First-principles data

Within DFT (r2SCAN), a neutral Ir vacancy (5-fold site) in La2Ir3AgGa4 (P-4m2) (30-atom cell, from the pure elements) is found to have a defect formation energy of 1.42 eV.
A neutral H interstitial in Ba4SrSn3O12 (Im-3m) (40-atom cell, from the pure elements) was studied in SevenNet-0 (machine-learned potential), where its defect formation energy equals -1.73 eV.
Within r²SCAN+rVV10, a neutral B interstitial in SrNi3Si2 (P63/mmc) (36-atom cell, from the pure elements) (remark: doubtful) is found to have a defect formation energy of 1.65 eV.
Neutral H in an interstitial position (H_i) in D019 Mg3Y (24-atom simulation cell, Y-rich chemical potentials) was studied in DFT (r2SCAN), where its defect formation energy equals -0.51 eV.
The neutral Co vacancy (VCo) (site 1 of 3) in Ti2MoCo9 (No. 160) (vs. pure elements, 36 atoms/cell) was studied in DFT (PBEsol), where its defect formation energy equals 2.05 eV.
Within DFT (r2SCAN), the neutral In vacancy (VIn) in CaInO2Cl (No. 12) (vs. pure elements, 30 atoms/cell) is found to have a defect formation energy of 8.89 eV.
Within DFT (LDA), a neutral S-on-Sb antisite in Bi2Sb2S3 (R-3m) (28-atom cell, from the pure elements) (remark: doubtful: it includes the strain energy of another functional's geometry) is found to have a defect formation energy of -0.05 eV.
Within optB88-vdW, a neutral native Ge interstitial (Ge_i) in ordered Sn0.4Ge0.6 (No. 80) (30-atom simulation cell, Sn-rich chemical potentials) (remark: doubtful: it includes the strain energy of another functional's geometry) is found to have a defect formation energy of 2.74 eV.